With LAK on r2SCAN geometries, we obtain for an O atom (bonded to 1 In, 1 Ga and 1 Zn at 1.86 to 2.02 Å) in amorphous InGaZnO4 of low density (4.75 g/cm³) (defect-free, quenched sample 7) (remark: such values missed their lab check; a learned potential made the glass) a quadrupole coupling C_Q of ¹⁷O of 4.46 MHz.